Simulation summary

## amorphous In-Zn mixed oxide with a molar In-to-Zn ratio of 1:3, O atom (bonded to 3 Zn; to 4 Zn without the defect; 2.07 Å from the defect) at an O vacancy (charge +2; the missing O was bonded to 4 Zn; nearest metals Zn at 1.8 Å, Zn at 1.9 Å, Zn at 2.0 Å, Zn at 2.1 Å and Zn at 3.0 Å)
HSE06 on r2SCAN geometries results
remark: such values missed their lab check; a learned potential made the glass
quadrupole coupling C_Q of ¹⁷O: 3.78 MHz

## amorphous In-Ga oxide (In:Ga = 1:5), O atom (bonded to 4 Ga; 2.80 Å from the defect) at interstitial H (charge -1; as a hydroxyl; nearest metals Ga at 2.3 Å, Ga at 2.7 Å, Ga at 2.7 Å, Ga at 2.7 Å and In at 2.8 Å)
LAK on r2SCAN geometries results
remark: such values missed their lab check; a learned potential made the glass; metals trap two of the electrons, and in HSE06 such forms are almost never as stable as charge +1; includes a lasting rearrangement of the glass
quadrupole coupling C_Q of ¹⁷O: -2.24 MHz

## amorphous In-Ga-Zn-O (In:Ga:Zn = 1:4:1), O atom (bonded to 1 In and 2 Ga; 2.85 Å from the defect) at an O vacancy holding two H (charge 0; as two H on metals; the missing O was bonded to 1 In, 1 Ga and 1 Zn; nearest metals Ga at 1.7 Å, Zn at 2.1 Å, In at 2.3 Å, Ga at 3.3 Å and Ga at 3.7 Å)
HSE06 on r2SCAN geometries results
remark: such values missed their lab check; a learned potential made the glass
quadrupole coupling C_Q of ¹⁷O: 6.26 MHz

## amorphous In-Ga mixed oxide with a molar In-to-Ga ratio of 2:1, O atom (bonded to 3 In and 1 Ga; 3.54 Å from the defect) at interstitial H (charge -1; as H on metal; nearest metals In at 1.9 Å, In at 1.9 Å, Ga at 2.6 Å, In at 3.2 Å and Ga at 3.3 Å)
HSE06 on r2SCAN geometries results
remark: such values missed their lab check; a learned potential made the glass; usually not the lowest form at this charge; includes a lasting rearrangement of the glass
quadrupole coupling C_Q of ¹⁷O: -2.71 MHz

## amorphous In-Ga-Zn oxide (In:Ga:Zn = 2:1:3), O atom (bonded to 1 In, 1 Ga and 2 Zn; 2.81 Å from the defect) at an O vacancy (charge 0; the missing O was bonded to 2 In and 1 Zn; nearest metals Zn at 1.3 Å, In at 2.1 Å, In at 2.2 Å, Ga at 2.9 Å and Ga at 3.0 Å)
r2SCAN results
remark: such values missed their lab check; a learned potential made the glass
quadrupole coupling C_Q of ¹⁷O: 2.07 MHz
field-gradient asymmetry η: 0.25

## amorphous Ga-Zn mixed oxide with a molar Ga-to-Zn ratio of 1:2, O atom (bonded to 2 Ga and 2 Zn at 1.85 to 2.25 Å), quenched structure 6, no defects
HSE06 on r2SCAN geometries results
remark: such values missed their lab check; a learned potential made the glass
quadrupole coupling C_Q of ¹⁷O: -2.71 MHz

## amorphous Ga-Zn oxide (Ga:Zn = 2:1), O atom (bonded to 2 Ga and 1 Zn; 2.47 Å from the defect) at an O vacancy with two H 3.4 and 5.8 Å away (charge +2; as one H on metal and a hydroxyl; the missing O was bonded to 2 Ga and 1 Zn; the metals nearest to the vacant site are Ga at 1.7 Å, Ga at 2.0 Å, Zn at 2.2 Å, Ga at 3.3 Å and Zn at 3.4 Å)
r2SCAN results
remark: such values missed their lab check; a learned potential made the glass; includes a lasting rearrangement of the glass
quadrupole coupling C_Q of ¹⁷O: 3.79 MHz
field-gradient asymmetry η: 0.88

## amorphous In-Ga-Zn-O (In:Ga:Zn = 4:1:1), O atom (bonded to 2 In and 1 Ga; 2.86 Å from the defect) at interstitial H (charge -1; as H on metal; nearest metals Zn at 1.6 Å, In at 1.9 Å, Ga at 2.8 Å, In at 2.9 Å and Ga at 3.0 Å)
HSE06 on r2SCAN geometries results
remark: such values missed their lab check; a learned potential made the glass; usually not the lowest form at this charge; includes a lasting rearrangement of the glass
quadrupole coupling C_Q of ¹⁷O: 3.72 MHz

## amorphous Ga-Zn mixed oxide with a molar Ga-to-Zn ratio of 5:1, O atom (of a hydroxyl; neighbours Ga at 2.08 Å (which has 6 O), Zn at 2.08 Å (3 O), Ga at 2.18 Å (5 O); H at 0.997 Å; 1.0 Å from the defect) at interstitial H (charge -1; as a hydroxyl; nearest metals Zn at 2.2 Å, Ga at 2.6 Å, Ga at 2.7 Å, Ga at 2.8 Å and Ga at 2.9 Å)
LAK on r2SCAN geometries results
remark: such values missed their lab check; a learned potential made the glass; metals trap two of the electrons; includes a lasting rearrangement of the glass
quadrupole coupling C_Q of ¹⁷O: -4.59 MHz
field-gradient asymmetry η: 0.30

## amorphous InGaZnO<sub>4</sub> (a-InGaZnO<sub>4</sub>), O atom (bonded to 3 In and 1 Ga; 3.32 Å from the defect) at an O vacancy holding one H (charge -1; as H on metal; the missing O was bonded to 3 In and 1 Zn; nearest metals In at 1.7 Å, Zn at 1.7 Å, In at 2.1 Å, In at 2.5 Å and Ga at 3.6 Å)
r2SCAN results
remark: such values missed their lab check; a learned potential made the glass; it may ionize in a larger cell; metals trap two of the electrons, and in HSE06 such forms are almost never as stable as charge +1
quadrupole coupling C_Q of ¹⁷O: 2.01 MHz
field-gradient asymmetry η: 0.84

## amorphous In-Ga-Zn oxide (In:Ga:Zn = 3:2:1), O atom (bonded to 3 In and 1 Ga; 3.54 Å from the defect) at an O vacancy holding one H (charge +1; as H on metal; the missing O was bonded to 3 In and 1 Ga; nearest metals In at 2.1 Å, In at 2.3 Å, In at 2.3 Å, Ga at 2.4 Å and Ga at 3.7 Å)
HSE06 on r2SCAN geometries results
remark: such values missed their lab check; a learned potential made the glass
quadrupole coupling C_Q of ¹⁷O: 4.83 MHz

## amorphous In-Zn mixed oxide with a molar In-to-Zn ratio of 1:5, O atom (bonded to 1 In and 2 Zn at 1.93 to 2.02 Å), quenched structure 3, no defects
r2SCAN results
remark: such values missed their lab check; a learned potential made the glass
quadrupole coupling C_Q of ¹⁷O: 4.26 MHz
field-gradient asymmetry η: 0.38

## amorphous In-Ga mixed oxide with a molar In-to-Ga ratio of 3:1, O atom (bonded to 3 In; 3.05 Å from the defect) at an O vacancy (charge +2; the missing O was bonded to 2 In and 2 Ga; nearest metals Ga at 2.0 Å, Ga at 2.1 Å, In at 2.6 Å, In at 2.7 Å and In at 3.6 Å)
HSE06 on r2SCAN geometries results
remark: such values missed their lab check; a learned potential made the glass
quadrupole coupling C_Q of ¹⁷O: 4.49 MHz

## amorphous In-Ga-Zn-O (In:Ga:Zn = 2:3:1), O atom (bonded to 1 In, 2 Ga and 1 Zn; 3.74 Å from the defect) at interstitial H (charge +1; as a hydroxyl; nearest metals Ga at 2.5 Å, In at 2.6 Å, In at 2.6 Å, In at 2.8 Å and Zn at 3.2 Å)
LAK on r2SCAN geometries results
remark: such values missed their lab check; a learned potential made the glass; includes a lasting rearrangement of the glass
quadrupole coupling C_Q of ¹⁷O: -1.35 MHz

## amorphous Ga-Zn mixed oxide with a molar Ga-to-Zn ratio of 1:1, O atom (bonded to 2 Ga and 2 Zn at 1.89 to 2.07 Å), quenched structure 3, no defects
r2SCAN results
remark: such values missed their lab check; a learned potential made the glass
quadrupole coupling C_Q of ¹⁷O: 2.08 MHz
field-gradient asymmetry η: 0.56

## amorphous In-Ga-Zn-O (In:Ga:Zn = 1:3:6), O atom (bonded to 1 Ga and 2 Zn; 3.95 Å from the defect) at an O vacancy holding one H (charge +1; as H on metal; the missing O was bonded to 1 Ga and 3 Zn; nearest metals Ga at 1.7 Å, Zn at 2.0 Å, Zn at 2.1 Å, Zn at 2.6 Å and Zn at 3.4 Å)
LAK on r2SCAN geometries results
remark: such values missed their lab check; a learned potential made the glass
quadrupole coupling C_Q of ¹⁷O: 5.03 MHz